First-principles data

crystal	space group	system	functional	surface energy per unit area [J/m²]
CuScSe2	C2/m	(201) surface plane	r²SCAN	0.34
Ba5O6Y	C2/m	(131) surface plane	r2SCAN+rVV10	0.53
Rh2Pt7	P-31m	(2-1-11) surface	r2SCAN+rVV10	2.17
CsCuO	Cmcm	(110) surface	r²SCAN	0.18
antiperovskite AlCEr3	-	(100) surface plane	r²SCAN	1.31
N4PuSr3	Fmm2	(120) surface plane	r²SCAN	1.14
AsCTi2	P6_3/mmc	(20-21) surface plane	r²SCAN	1.66
IrOTi3	Cmcm	(110) surface plane	r²SCAN	2.22
MgSnAsP	I212121	(100) surface	r²SCAN	0.79
CoNbO4	C2/m	(001) surface plane, no spin	r2SCAN+U	1.21
ditantalum nitride (Ta2N)	P-3m1	(0001) surface plane	r²SCAN	2.35
N2Pb3Sr7	Pmna	(001) surface plane	r²SCAN	0.74
Al10O16Zn	R3m	(0001) surface plane	r²SCAN	1.26
NaSb2Zn	Pmmn	(101) surface plane	r2SCAN+rVV10	0.50
Al4Fe7Ga	Cm	(11-2) surface plane	r²SCAN	1.97
Ge2Y	Cmmm	(061) surface plane	GGA-PBEsol	0.87